DFT results

V₂SiS₄ (space group Fd3̄m, cubic) | r²SCAN+rVV10 | incompressibility: 101 GPa
Li₄Zn₂P₂S (space group P3̄m1, trigonal) | r²SCAN+D4 | average volume per atom: 15.6 A^3/atom
YWB₄ (space group Pbam, orthorhombic), temperature: 300 | HSE06 | largest principal value of the lattice thermal conductivity tensor at room temperature (HSE06, phonon BTE): 63.21 W/mK | mean phonon thermal conductivity κ_ph at room temperature for isotopically pure material (Boltzmann transport, HSE06): 51.32 W/mK | four-phonon scattering fraction for heat-carrying phonons at room temperature (BTE, HSE06): 1.8 % | phonon mean-free-path at a normalised accumulated thermal conductivity of 0.5 at room temperature (Peierls–Boltzmann equation, HSE06): 282.8 nm | 300 K lattice thermal conductivity (LTC) along a from the Peierls–Boltzmann equation using HSE06: 43.01 W/mK | lattice thermal conductivity along the b axis at room temperature from the Boltzmann transport equation with HSE06: 38.93 W/mK
CaPbSe2 (space group R-3m) | HSE06 | calculated band gap: 1.99 eV
Ba₂HfNbO₆ (space group Fm3̄m, cubic) | r²SCAN+rVV10 | calculated band gap: 0.00 eV
CsRbZn₂MnTe₄ (space group Ima2, orthorhombic) | r²SCAN+rVV10 with the gap of HSE06, with independent particles | extinction coefficient κ of the film at a wavelength of 248 nm: 1.50 | index of refraction of the film at 248 nm: 2.81
Li₇I₆Br (space group R3, rhombohedral) | r²SCAN | average volume per atom: 31.7 A^3/atom
AgAsO₃ (space group R3̄, rhombohedral), wavelength: 355, thickness: 2000, diameter: 80, bias: 5, gap: HSE06, bands: semilocal | AMSET (on r²SCAN's bands) | electron mobility in the photodiode: 83.3 cm²/(V s) | hole drift mobility in the photodiode: 3.4 cm²/(V s)
AcMg₂Cd₄ (space group I4/mmm, tetragonal) | r²SCAN | formation energy: -0.26 eV per atom
SrCo₂Al₉(112) surface (space group I4₁/amd, tetragonal), non-spin-polarized | r²SCAN | specific surface energy: 1.08 J m-2
HfTaCP (space group R3m, rhombohedral) | r²SCAN | average volume per atom: 14.2 A^3/atom
Au₃ScO₆ (space group C2/m, monoclinic), temperature: 300 | Boltzmann equation in r²SCAN | r2SCAN BTE lattice thermal conductivity at room temperature, averaged over x, y and z: 7.21 W/mK | smallest eigenvalue of the κ_L tensor at room temperature (r2SCAN-BTE): 3.28 W/mK | lattice thermal conductivity anisotropy ratio κ_max/κ_min at room temperature (BTE, r2SCAN): 3.23 | mean fractional phonon linewidth at room temperature from r²SCAN Boltzmann transport calculations: 1.74 % | coherence fraction κ_C/(κ_P + κ_C) at room temperature from r2SCAN BTE calculations: 4.16 %
Na₃C₄S (space group P3m1, trigonal) | r²SCAN+rVV10 | magnetization M: 0.00 μB/atom
HfW₂₄O₅₀ (space group P3, trigonal) | r²SCAN+U | calculated direct band gap: 1.31 eV | calculated fundamental gap including spin–orbit effects: 1.20 eV
As₄Te₃S₃ (space group P1, triclinic) | r²SCAN+rVV10 | magnetization M: 0.00 μB/atom
Ca4La3Bi3Si6O25 (space group P-6), temperature: 300 | Boltzmann equation in PET-MAD, on a structure that the potential relaxed and DFT didn't | MLIP-predicted mean relative line width of the phonon modes at room temperature from the Peierls-Boltzmann equation: 11.84 %